{"compound": "ordered Hf0.5Zr0.5O2", "space_group": "Pc, No. 7", "system": "complex formed by a silicon-for-hafnium substitution and a scandium-for-hafnium substitution (Si_Hf–Sc_Hf), polar orthorhombic phase, Hf and Zr in alternate (001) planes, charge -1, atom: Si with 4 O at 1.65 to 1.69 Å, part of the defect", "method": "r2SCAN", "Si Bader charge q (ground state) [e]": 3.15}